At the GGA-PBE level, cubic Na6AsPO8 (P23) (under 5 GPa pressure) (remark: doubtful: the cell isn't fully relaxed) shows a directionally averaged hole effective mass (harmonic mean) of 4.369 m₀.
According to LDA, trigonal Al6PAs3Sb2 (P3m1) has a directionally averaged hole effective mass (harmonic mean) of 0.253 m₀.
According to GGA-PBE, monoclinic ordered Si0.5Ge0.5 (Cm) ([010]–[001] shear strain: +3%) has a directionally averaged hole effective mass (harmonic mean) of 0.134 m₀, a strain energy Es of 3.090 meV per atom and a shear stress σs of 1.486 GPa.
According to GGA-PBE, rhombohedral PbFe2ZrO6 (R3) (uniaxial [0001] strain of -1%) (remark: doubtful) has a directionally averaged hole effective mass (harmonic mean) of 1.645 m₀.
At the PW91 level, tetragonal ordered Sr0.5Ca0.5ZrO3 (P4/mmm) (remark: doubtful) shows a directionally averaged hole effective mass (harmonic mean) of 1.272 m₀.
According to GGA-PBE, rhombohedral ordered In0.5GaAl0.5O3 (R3) ((0001)-plane biaxial strain: -1%) (remark: doubtful) has a directionally averaged hole effective mass (harmonic mean) of 1.504 m₀.
According to LDA, monoclinic Li2TiO3 (C2/c) (in the unit cell of Li2ZrO3) has a directionally averaged hole effective mass (harmonic mean) of 1.218 m₀.
According to LDA, WMoTe4 (P-3m1) (-1.6% biaxial strain in the (0001) plane) has a directionally averaged hole effective mass (harmonic mean) of 0.588 m₀.
According to r²SCAN, tetragonal Ag2HgSiTe4 (I-42m) (remark: doubtful: the gap is so narrow that the bands may be inverted) has a directionally averaged hole effective mass (harmonic mean) of 0.106 m₀.
According to GFN1-xTB (tight binding), GeSi2N4 (R3m) (-2.4% uniaxial strain along [1-100]) (remark: doubtful) has a directionally averaged hole effective mass (harmonic mean) of 1.654 m₀.
According to GLLB-SC, zinc-blende AlN has a directionally averaged hole effective mass (harmonic mean) of 0.725 m₀.
At the revPBE level, monoclinic ordered ZnGa0.5Al1.5O4 (Cm) (remark: doubtful) shows a directionally averaged hole effective mass (harmonic mean) of 2.045 m₀.
At the r²SCAN level, tetragonal Pb2F2ClBr (P4mm) (uniaxial [100] strain of -3%) (remark: doubtful) shows a directionally averaged hole effective mass (harmonic mean) of 1.737 m₀.
At the GGA-PBE level, monoclinic ordered In0.25Sc0.375Al0.375N (Pm) shows a directionally averaged hole effective mass (harmonic mean) of 0.679 m₀.
At the RPBE level, monoclinic Bi2TiMoO8 (C2) shows a directionally averaged hole effective mass (harmonic mean) of 1.153 m₀.
At the rSCAN level, trigonal ordered Sc0.25In0.25Al0.5N (P3m1) ((11-20)-plane biaxial strain: -1.5%) shows a directionally averaged hole effective mass (harmonic mean) of 0.785 m₀, a strain energy Es of 5.536 meV per atom and a half-trace of the in-plane stress tensor (compression negative) of -4.501 GPa.